Q: What does harmonic transition-state theory on rev-vdW-DF2 give for the reaction AlH(CH3)2* + CuI* → AlH(CH3)2I* + Cu* on Al/Cu-terminated θ-CuAl2(101) (remark: this method missed its lab check on barriers; a bond is so stretched that an adsorbate may be little more than its pieces)?
A: The log10 k_b (s⁻¹ per site, unit coverages) at 300 °C is 7.1.